Simulation summary

Crystal & Space group & System & Method & Remark & Defect formation energy [eV] \\
\hline
Cu1 La1 O3 & Imma & neutral V_{O} center (6-fold site), 40-atom cell, from the pure elements & PBEsol & - & 1.4 \\
ordered Ge0.75Si0.25C & P-6m2 & neutral Si_{Ge} center (site 2 of 2), 32-atom cell, from the pure elements & r²SCAN+rVV10 & - & -1.2 \\
Au1 In4 Ni1 & P4/mmm & neutral In_{Au} center, 24-atom cell, from the pure elements & PET-OMAD-S (machine-learned potential) & - & 1.1 \\
Au1 Mg3 N1 & Pm-3m & neutral V_{Au} center, 40-atom cell, from the pure elements & HSE06 & doubtful: it includes the strain energy of another functional's geometry & 1.8 \\
Al2 As4 Ba2 Mg1 & C2/m & neutral V_{As} center (3-fold site), 36-atom cell, from the pure elements & SevenNet-0 (machine-learned potential) & - & 2.1 \\
Ca9Sn3O2 & P-3m1 & neutral O vacancy, 28-atom cell, from the pure elements & SOGGA11 & doubtful: it includes the strain energy of another functional's geometry & 5.7 \\
ordered Ta0.125Nb0.875P & Cmm2 & neutral Ta_{Nb} center (site 3 of 4), 32-atom cell, from the pure elements & r²SCAN+SOC & doubtful: it includes the strain energy of another functional's geometry & 0.2 \\
ordered NbW2.5Mo2.5 & C2/m & neutral V_{W} center (next to 6 Mo and 2 W), 36-atom cell, from the pure elements & HSE06 & doubtful: it includes the strain energy of another functional's geometry & 5.0 \\
Ag2 Ga1 Mg6 & P-3m1 & neutral Ag_{Mg} center (next to 4 Ag, 3 Ga and 7 Mg), 36-atom cell, from the pure elements & rVV10 & doubtful: it includes the strain energy of another functional's geometry & 0.2 \\
Al2 La3 O9 Ti1 & Cmmm & neutral V_{La} center (site 2 of 2), 30-atom cell, from the pure elements & MACE-MPA-0 (machine-learned potential) & - & 5.4 \\
Cs2TeCl4I2 & I4/mmm & neutral Te vacancy, 36-atom cell, from the pure elements & r2SCAN & - & 4.8 \\
Ba2OsInO6 & Fm-3m & neutral In vacancy, 40-atom cell, from the pure elements & GAM & not the ground state; doubtful: it includes the strain energy of another functional's geometry & 2.8 \\